Simulation summary

* chalcopyrite-type zinc tin diphosphide: r2SCAN meta-GGA calculated band gap 1.30 eV; vs observed: band gap 1.45 eV (chalcopyrite)
* Ru4C3Si (R3, no. 146): DFT (PBEsol) calculated band gap 0.00 eV
* Pd3Cu (I4/mmm): DFT (PBEsol) calculated band gap 0.00 eV
* Hf3Si2 (P63/mmc, no. 194): DFT (PBE) calculated band gap 0.00 eV